Calculated properties

vdW-DF2 run on Pd6BBi2 in Fm-3m, (111) surface, 4.8 Å film (remark: doubtful: it includes the strain energy of another functional's geometry) finished: surface energy = 0.48 J/m2